DFT results

beryllium aluminate (Pnma) by r2SCAN+rVV10 → volumetric mass density 3.72 g/cm3, decomposition energy (negative if stable) -16 meV per atom, E_coh 6.54 eV atom⁻¹ [experimental value: density = 3.7 g/cm³ (chrysoberyl, from specific gravity)]
Ca-Au-Ga compound Ca3Au2Ga9 (Immm) by DFT (r2SCAN) → volumetric mass density 7.08 g/cm3, decomposition energy (negative if stable) 43 meV per atom, E_coh 3.26 eV atom⁻¹, electronic density of states at the Fermi level N(EF) 0.23 per eV per atom